Formula; Space group; Case; Theory; Result; measured
Sr2PCl; Fd-3m; -; r2SCAN+rVV10; total magnetic moment per atom 0.00 μ_B/atom; -
Nb5Ga3; I4/mcm; -; DFT (r2SCAN); total magnetic moment per atom 0.00 μ_B/atom; -
Mg2Ni5CuB (110); I4mm; nonmagnetic calculation; DFT (r2SCAN); specific surface energy 2.06 J/m²; -
RbNaHfF6; P-1; -; DFT (LDA); total magnetic moment per atom 0.00 μ_B/atom; -
BeSiN2; P41212; -; DFT (r2SCAN); E_hull (compound itself excluded from the hull) 27 meV/atom; -
Na2S; P6_3/mmc; -; DFT (r2SCAN); "theoretical density 2.15 g/cc; E_hull (compound itself excluded from the hull) 97 meV/atom; cohesive energy 2.88 eV per atom"; Na2S (Fm-3m): density 1.86 g/cm³ (298 K), cohesive energy 2.94 eV per atom (heats of formation)
ZnSe doped to 10^19.55 cm⁻³ with nitrogen and grown at 700 °C in 10^0 bar of hydrogen with the anion chemical potential a fraction 0.45 of the way from the anion-poor to the anion-rich limit; -; -; VASP (PBEsol with hybrid band edges); log₁₀(compensating charge density/cm⁻³) 17.62; -
Ag2BiSbO6; R3; -; hybrid DFT (HSE06); calculated E_g^dir 0.68 eV; -